{"formula": "chalcopyrite AgInSe2", "sg": "I-42d", "case": "(110) surface, 6.6 Å film", "xc": "HSEsol", "computed Eg [eV]": 2.21, "observed": "bulk AgInSe2 (chalcopyrite, I-42d): band gap 1.24 eV (direct)"}
{"formula": "SnS2", "sg": "Fd-3m", "case": "(001) surface, 7.8 Å film", "xc": "GGA-PBE", "computed Eg [eV]": 1.04, "observed": "bulk SnS2 (phase not stated): band gap 2.18 eV (bulk)"}
{"formula": "Fe1 Ni3", "sg": "Pmmn, no. 59", "xc": "PW91", "computed Eg [eV]": 0.00}
{"formula": "Ge1 O4 Sn2 Zn1", "sg": "Pm, no. 6", "case": "sheet, 1-layer-thick film", "xc": "HSE06@PBE", "computed Eg [eV]": 3.29}
{"formula": "Cl2 K1 Na1", "sg": "Cmcm, no. 63", "xc": "HSE06@PBE", "computed Eg [eV]": 4.69}
{"formula": "HfRh3", "sg": "Pm-3m", "case": "(111) surface, 9.1 Å film", "xc": "optB88-vdW", "computed Eg [eV]": 0.00, "observed": "bulk HfRh3 (Cu3Au type, Pm-3m): band gap 0 eV (a metal, no gap)"}
{"formula": "Bi1 Lu1 O1 S2", "sg": "P4/nmm, no. 129", "case": "sheet, thickness of 2 layers", "xc": "HSE06@PBE", "computed Eg [eV]": 0.92}
{"formula": "α-quartz SiO2", "case": "(0001) face, 9.1 Å thick layer", "xc": "HSE06@PBE", "computed Eg [eV]": 5.54, "observed": "bulk SiO2 (quartz, P3121): band gap 9.0 eV (approximate)"}
{"formula": "Hf1 O4 Zr1", "sg": "I41/a, no. 88", "case": "(110) face, 7.1 Å thick layer", "xc": "vdW-DF-C09", "computed Eg [eV]": 3.49}
{"formula": "K3 P1", "sg": "P63/mmc, no. 194", "case": "(0001) face, 20.3 Å thick layer", "xc": "HSE", "computed Eg [eV]": 0.73}
{"formula": "As1 P1 Sn1 Zn1", "sg": "Cc, no. 9", "case": "(010) face, 8.2 Å thick layer", "xc": "HSE03", "computed Eg [eV]": 1.07}
{"formula": "Ge3 Se2 Sn2 Te3", "sg": "Cm, no. 8", "case": "(010) face, 8.3 Å thick layer", "xc": "GGA-PBEsol", "computed Eg [eV]": 0.51}